Calculated properties

Task: estimate the HSE06@PBE result for a (11-20)-oriented ordered Ga0.5Al0.5N surface (P3m1, #156) (7.9 Å film).
Answer: ionization potential 6.57 eV